DFT results

According to r2SCAN, cubic Zr6ZnIn [Pm-3] has a permittivity at 633 nm (ε1) of -10 and a permittivity at 633 nm (ε2) of 25.

At the r2SCAN level, tetragonal RuRh5Pd2 [I4/mmm] shows a permittivity at 633 nm (ε1) of -33 and a permittivity at 633 nm (ε2) of 31.

At the r2SCAN level, hexagonal Zr3Ni2RhZn3 [P-62m] shows a permittivity at 633 nm (ε1) of 12 and a permittivity at 633 nm (ε2) of 20.

At the r2SCAN level, tetragonal Y2Pt9Sb [P4/mmm] shows a permittivity at 633 nm (ε1) of 14 and a permittivity at 633 nm (ε2) of 24.

According to r2SCAN, hexagonal LiPd [P-6m2] has a permittivity at 633 nm (ε1) of -4.0 and a permittivity at 633 nm (ε2) of 7.1.

According to r2SCAN, orthorhombic CaNiAl3 [Pnma] has a permittivity at 633 nm (ε1) of -0.93 and a permittivity at 633 nm (ε2) of 19.

According to r2SCAN, tetragonal Pt4CuAl3 [I4/mmm] has a permittivity at 633 nm (ε1) of -4.4 and a permittivity at 633 nm (ε2) of 12.

According to r2SCAN, tetragonal CaPtIn5 [P4/mmm] has a permittivity at 633 nm (ε1) of -15 and a permittivity at 633 nm (ε2) of 26.